First-principles data

formula, space group, functional, remark, drain-induced barrier lowering (DIBL) of the n-channel transistor [mV/V], NMOS subthreshold slope [mV per decade]
rhombohedral ScBi3S6, R-3, HSE06 hybrid DFT, with a gap too narrow to bar tunnelling, 205, 91